Calculated properties

CuYSe$_2$ (P3m1, #156) by hybrid DFT (HSE06) => lowest optical phonon frequency at Γ (imaginary shown as negative) 76.30 cm-1